Task: estimate the DD-PBE0 on r²SCAN geometries result for an Ni atom inserted into amorphous MgAl2O4 (charge state q = +2, electron chemical potential at midgap, average over the cells' most stable sites) (remark: not checked against measurements; a learned potential made the glass).
Answer: incorporation energy relative to an isolated Ni atom -3.04 eV